Q: What does LDA+U give for GeTiO4 (P63mc)?
A: The energy relative to the P-6m2 ordering is -17.67 meV per atom.